First-principles data

Q: What does PET-OMat-S (machine-learned potential) give for orthorhombic TaNb₃C₄ in Cmmm?
A: The VRH shear modulus G is 161.1 GPa and the isotropic Young's modulus in the Voigt–Reuss–Hill (VRH) scheme is 408.3 GPa.

Q: What does PBE give for TiIrSi2 in Pmn21?
A: The lattice parameter a is 3.945 Å, the lattice constant b is 5.725 Å, the c-axis lattice parameter is 5.055 Å, the crystal density is 8.618 g/cm³ and the average nearest-neighbour interatomic distance is 2.519 Å.

Task: estimate the SevenNet-l3i5 (machine-learned potential) result for hexagonal PdNi in P6̄m2 (+2.25% biaxial strain in the (10-10) plane).
Answer: V/N 13.7 A^3/atom

Q: What does PBE give for wurtzite AlSb (on the lattice of GaSb)?
A: The calculated E_g (direct) is 0.979 eV.
In experiments on unstrained AlSb (zincblende, F-43m), the smallest direct gap is 2.39 eV (0 K).

Task: estimate the PET-OMat-S (machine-learned potential) result for monoclinic Si₂SSe₃ in C2.
Answer: V/N 26.7 A^3/atom

Task: estimate the HSE06@PBE result for double perovskite Sr₂AlSbO₆.
Answer: calculated E_g (direct) 4.126 eV

Q: What does r²SCAN give for hexagonal MnS in P6₃/mmc (+3.38% shear strain between [1-100] and [0001]) (remark: doubtful: it includes the strain energy of another functional's geometry)?
A: The ΔE vs. the undeformed cell is 2.969 meV per atom.

Task: estimate the MACE-MPA-0 (machine-learned potential) result for AgAs2 in I4/mmm.
Answer: V/N 21.7 A^3/atom